Computed values

compound; system; functional; remark; result
reaction Cu(hfac)2* → Cu(CF3C(O)CC(CF3)O)(hfac)* + H* on Al-terminated θ-CuAl2(001) precovered with 3.8 C2H5 per nm²; 1.83 nm² cell, hfac: hexafluoroacetylacetonate; RPBE//rev-vdW-DF2; "the barrier may be too high, as the path starts above the reactants' lowest state; the layer rearranges into a higher form than its reference, and a lower one may exist; it binds differently on the clean surface"; ETS(covered) − ETS(clean), both relative to the gas phase 4.09 eV
gas-phase dissociation AgMe → Ag + CH3; -; ωB97M-V//ωB97X-D3(BJ); not checked against measurements; bond dissociation energy (BDE) at 0 K 1.87 eV